Calculations on monoclinic zinc hafnium oxide (ZnHfO3) (Pc) with r2SCAN yield a calculated band-gap energy of 1.77 eV. Calculations on chalcopyrite LiInSe2 (gap: G0W0, wavelength: 589, thickness: 500) with r2SCAN with independent particles and G0W0's gap, where absorption reaches 1 per μm yield an optical absorption edge taken at α = 1 μm⁻¹ of 3.17 eV.